Computed values

We ran r2SCAN on Ti5Pd4P4 (space group I4/m) and found that its average atomic basin volume of titanium from Bader analysis is 10.6 Å³, its average atomic basin volume of palladium from Bader analysis is 16.2 Å³ and its average atomic basin volume of phosphorus from Bader analysis is 17.6 Å³. When β-HfB2O5 is calculated with r2SCAN, the electric field gradient Vzz at Hf is 20.5 ×10²¹ V/m², the EFG asymmetry parameter η at the Hf site is 0.71, the magnitude of e²qQ/h at the Hf site is 1671 MHz and the frequency of the uppermost Hf NQR line is 339 MHz.